DFT results

At the HSE06 level, V_N near the Al₂O₃/GaN(0001) interface (6.1 Å into the GaN from interface 2, the N face, (000-1), of GaN against Al2O3, at a site bonded to 4 Ga, Fermi level at the VBM of GaN, against N2 molecules) (remark: one site in one model; not converged with the cell's size; not checked against measurements) shows a formation energy of the +3 charge state of -0.27 eV. According to r2SCAN+rVV10//rev-vdW-DF2, the reaction MoCp(CO)2(NO)* → Mo(cyclo[CCHCHCHCH])(CO)2(NO)* + H* on Mo(110) (remark: this method puts whole depositions too far uphill; a ligand is bound by another atom than usual) has a reaction energy E_rxn, non-interacting separate adsorbates of -0.36 eV. At the rev-vdW-DF2 level, solid indium acetylacetonate (In(acac)3) (molecular crystal, space group P21/c, 4 formula units per primitive cell, hypothetical packing copied from the Cr analogue) (remark: this method missed its lab check on differences between like compounds; this functional's sublimation energies depend on the pseudopotentials) shows a static sublimation energy without vibrational contributions of 141.4 kJ/mol, a heat of sublimation at 298 K of 137.1 kJ/mol, an intermolecular cohesive energy (molecules fixed in their crystal conformation) of 150.6 kJ/mol and a negative of the monomer deformation energy in the crystal (−E_def) of -9.3 kJ/mol. At the transition-state theory on optB88-vdW//r2SCAN+rVV10 level, the reaction O-H* + MoO2Cl2 → O-MoO2Cl* + HCl at a full inhibitor layer of hexafluoroacetylacetone (enol) (bound by Hhfac + OH* → C5HO2F6* + H2O; 2.7 per nm²), less one molecule per cell, on amorphous Al₂O₃ with 7.2 OH/nm² (1.11 nm² cell, gas at 10 Pa) (remark: not checked against measurements; one patch of a glass that a learned potential made; the slab has a lower form; with estimated vibrations) shows an Arrhenius Ea of the reaction from the adsorbed state at 400 °C of 0.72 eV, a base-10 logarithm of the unimolecular rate constant from the adsorbed state in s⁻¹ at 400 °C of 7.8, a decadic logarithm of the reverse reaction rate constant, k in s⁻¹, at 400 °C of 11.1 and a lg of the reactive collision probability at the surface at 400 °C of -6.2.